{"formula": "BaF₄MoO", "sg": "Pbcm, #57", "xc": "r2SCAN+U", "elastic stiffness constant C11 [GPa]": 43.5, "elastic stiffness constant C12 [GPa]": 41.2, "elastic stiffness constant C13 [GPa]": 34.6, "elastic stiffness constant C22 [GPa]": 127, "elastic stiffness constant C23 [GPa]": 39.2, "elastic stiffness constant C33 [GPa]": 112}
{"formula": "AlBa₃Sn₃", "sg": "C2/m, #12", "xc": "r2SCAN", "elastic stiffness constant C44 [GPa]": 29.0, "elastic stiffness constant C55 [GPa]": 17.3, "elastic stiffness constant C66 [GPa]": 13.8, "elastic stiffness constant C15 [GPa]": -0.5, "elastic stiffness constant C25 [GPa]": 2.3, "elastic stiffness constant C35 [GPa]": -0.3}
{"formula": "Nb₆VW₂", "sg": "C2/m, #12", "xc": "r2SCAN", "elastic stiffness constant C46 [GPa]": -1.3}
{"formula": "Cl₆Cs₂Th", "sg": "P3̄m1, #164", "xc": "r2SCAN+rVV10", "elastic stiffness constant C11 [GPa]": 31.4, "elastic stiffness constant C12 [GPa]": 12.1, "elastic stiffness constant C13 [GPa]": 10.8, "elastic stiffness constant C33 [GPa]": 28.2, "elastic stiffness constant C44 [GPa]": 8.5, "elastic stiffness constant C14 [GPa]": 0.0}
{"formula": "CrLaOSe₂", "sg": "C2/m, #12", "xc": "r2SCAN", "elastic stiffness constant C11 [GPa]": 162, "elastic stiffness constant C12 [GPa]": 65.5, "elastic stiffness constant C13 [GPa]": 56.0, "elastic stiffness constant C22 [GPa]": 169, "elastic stiffness constant C23 [GPa]": 59.5, "elastic stiffness constant C33 [GPa]": 166}
{"formula": "KSe₆Th₂", "sg": "Immm, #71", "xc": "r2SCAN+rVV10", "elastic stiffness constant C44 [GPa]": 13.0, "elastic stiffness constant C55 [GPa]": 24.7, "elastic stiffness constant C66 [GPa]": 27.5}
{"formula": "Bi₄Se₃Te₃", "sg": "Cm, #8", "xc": "r2SCAN+rVV10", "elastic stiffness constant C46 [GPa]": 7.4}
{"formula": "O₈P₂RbTa", "sg": "C2/m, #12", "xc": "r2SCAN", "elastic stiffness constant C44 [GPa]": 13.7, "elastic stiffness constant C55 [GPa]": 15.7, "elastic stiffness constant C66 [GPa]": 25.1, "elastic stiffness constant C15 [GPa]": -8.4, "elastic stiffness constant C25 [GPa]": -3.6, "elastic stiffness constant C35 [GPa]": -4.1}
{"formula": "Ba₂BiLaO₆", "sg": "P2₁/c, #14", "xc": "r2SCAN", "elastic stiffness constant C11 [GPa]": 182, "elastic stiffness constant C12 [GPa]": 98.3, "elastic stiffness constant C13 [GPa]": 81.9, "elastic stiffness constant C22 [GPa]": 175, "elastic stiffness constant C23 [GPa]": 61.9, "elastic stiffness constant C33 [GPa]": 196}
{"formula": "RhGe2Te2Se2", "sg": "C2/m", "xc": "r2SCAN+rVV10", "elastic stiffness constant C44 [GPa]": 20.2, "elastic stiffness constant C55 [GPa]": 21.9, "elastic stiffness constant C66 [GPa]": 27.2, "elastic stiffness constant C15 [GPa]": 2.1, "elastic stiffness constant C25 [GPa]": -9.1, "elastic stiffness constant C35 [GPa]": -5.7}
{"formula": "Cu2HgSnTe3S", "sg": "Cm", "xc": "r2SCAN+rVV10", "elastic stiffness constant C44 [GPa]": 29.3, "elastic stiffness constant C55 [GPa]": 27.2, "elastic stiffness constant C66 [GPa]": 13.1, "elastic stiffness constant C15 [GPa]": -1.8, "elastic stiffness constant C25 [GPa]": 0.6, "elastic stiffness constant C35 [GPa]": -1.1}
{"formula": "Fe₈Hf₃W", "sg": "R3m, #160", "xc": "r2SCAN", "elastic stiffness constant C11 [GPa]": 312, "elastic stiffness constant C12 [GPa]": 107, "elastic stiffness constant C13 [GPa]": 95.4, "elastic stiffness constant C33 [GPa]": 321, "elastic stiffness constant C44 [GPa]": 94.5, "elastic stiffness constant C14 [GPa]": -12.8}